## 4H-SiC, boron–scandium defect pair ($\mathrm{B_{C}}$–$\mathrm{Sc_{Si}}$), 4H polytype, charge -1, spin 1/2, on the hexagonal site of C and the quasi-cubic site of Si, about Cs symmetry, nucleus: Sc with 3 C at 2.11 to 2.15 Å and 1 B at 2.15 Å, part of the defect, 2.15 Å from the atom with the most spin
PBEsol on HSE06 geometries results
remark: transition-metal guests' couplings missed their lab check; the orbital term is left out, and may be large
scandium-45 isotropic hyperfine constant: 160 MHz
b(⁴⁵Sc) (where A$_{∥}$ = a + 2b): 32.2 MHz

## AlN, scandium–vacancy defect pair ($\mathrm{Sc_{Al}}$–$\mathrm{V_{Al}}$), charge 0, spin 3/2, about Cs symmetry, nucleus: Sc with 4 N at 2.00 to 2.11 Å, part of the defect, 4.44 Å from the atom with the most spin
DD-PBE0 on HSE06 geometries results
remark: transition-metal guests' couplings missed their lab check
scandium-45 isotropic hyperfine constant: -3.79 MHz
b(⁴⁵Sc) (where A$_{∥}$ = a + 2b): 0.97 MHz